Calculated properties

trigonal PdNi₃GeSi in P3m1, No. 156, (11-20) face, film thickness 7.9 Å | HSE06 hybrid DFT (remark: doubtful: it includes the strain energy of another functional's geometry) | surface energy: 1.6 J/m²
β-quartz GeO₂ in P6₂22, No. 180 | LAK (remark: doubtful: it includes the strain energy of another functional's geometry) | formation energy: -1.8 eV per atom; vs experiment: GeO2 (phase not stated): formation enthalpy -580 kJ/mol (298 K)
tetragonal LaPtInGa₂ in P4/nmm, No. 129, (100) face, film thickness 6.6 Å | r2SCAN meta-GGA | density of states within about 0.2 eV of the Fermi level: 0.519 states/eV per atom
monoclinic NbVO₅ in P2₁/m, No. 11 | HSE06 hybrid DFT | shortest distance between two atoms: 1.555 Å
triclinic K₆CuSi₂O₈ in P-1, No. 2, O-site S (site 3 of 4), 12.5% S substitution | HSE06 hybrid DFT | lattice constant a: 6.328 Å | lattice constant b: 6.610 Å | lattice constant c: 8.029 Å | mean distance from the doped site to its nearest neighbour: 2.179 Å | change in volume per atom: 8.600 %
trigonal Sc₃In₃Al₂N₈ in P3m1, No. 156, neutral vacant Sc site, 32 atoms per supercell | HSE06 hybrid DFT | calculated widest gap near the Fermi level: 1.121 eV | calculated gap between filled and empty levels: 1.121 eV | net spin moment of the cell: 3 μB | largest spin moment on one atom: 0.647 μB
MgCdZn₃Te₅, thin film exposing the (010) face, about 9 Å thick, orientation given in the ordered crystal's axes, with sulfur in place of the outermost tellurium | HISS | calculated smallest direct gap: 2.751 eV
tetragonal ScZr₂Ni₂ in P4/mbm, No. 127, (100) face, film thickness 7.3 Å | DFT-LDA | density of states within about 0.2 eV of the Fermi level: 1.050 states/eV per atom
Fe4Pt3Pd2 in C2/m, (001) surface, 23.0 Å film | r²SCAN+rVV10 | density of states within about 0.2 eV of the Fermi level: 0.665 states/eV per atom | spin polarisation near the Fermi level: -60.37 % | largest spin moment on one atom: 3.480 μB
hexagonal PtAg₅ in P-6m2, No. 187, Ag-site Au (site 2 of 3), substitution level 1/20 | SevenNet-0 (machine-learned potential) | substitution energy: -0.2 eV
trigonal Mg₂CdHgSe₄ in P3m1, No. 156, Cd-site Li, substitution level 1/4 | DFT (PBEsol) (remark: doubtful: the moment doesn't fit the electron count, so bands are partly filled on this k-mesh) | net spin moment of the cell: 0.516 μB | largest spin moment on one atom: 0.052 μB
monoclinic Pb₇Se₅Te₂ in C2/m, No. 12, neutral vacant Pb site (site 4 of 4), 42-atom cell, μ_i = μ_i(pure element) | DFT-LDA (remark: doubtful: it includes the strain energy of another functional's geometry) | formation energy: 2.3 eV